Simulation summary

Co (P6₃/mmc, hexagonal), densely packed steps that alternate between A and B on the (0001) facet, stepped (0 1 -1 10) face without reconstruction, monolayer steps, 10.6 Å terrace width, two alternating step edges averaged by LDA on rescaled PBEsol geometries (remark: the same calculation in r2SCAN+rVV10 missed its lab check) => ledge formation energy per edge repeat unit 505 meV, step line energy 207.6 meV/Å
Mo1 Si2, step edge parallel to [1-10] between (110) terraces, unreconstructed single-height step, C11b lattice, vicinal (3 3 -2) slab with 11.7 Å terraces, edge termination ranked second in PBEsol energy at midway μ, least coordinated atom Si (5 neighbours), no excess or deficit of atoms by r²SCAN+rVV10 on rescaled PBEsol geometries (remark: this method missed its lab check) => ledge formation energy per edge repeat unit 699 meV, step line energy 154.5 meV/Å
N1 Ti1 (Fm-3m, cubic), triangular-microfaceted close-packed step (B step) between Ti-terminated (111) terraces, single-height unreconstructed steps separated by 13.8 Å terraces on (332), edge termination ranked second in stability by PBEsol at the centre of the chemical potential window, lowest coordination number 2 on Ti, 0.33 N atoms missing per period with respect to bulk and terraces by RPBE on rescaled PBEsol geometries (remark: the same calculation in r2SCAN+rVV10 missed its lab check; the unreconstructed terrace may be unstable against steps) => step formation energy per period at chemical potentials midway between the elemental limits 649 meV, step energy per unit length at chemical potentials midway between the pure-element limits 214.3 meV/Å, E_step per period (Ti-rich, μ_Ti = μ of pure Ti) 137 meV, E_step per period (N-rich, μ_N = μ of pure N) 1160 meV